First-principles data

We ran PBEsol at r2SCAN's lattice on a lithium-on-aluminum substitution paired with a silicon-on-aluminum substitution in AlN (aluminum nitride) (charge -1, C1 symmetry) and found that its minimum Si-N bond distance at the defect site is 1.712 Å.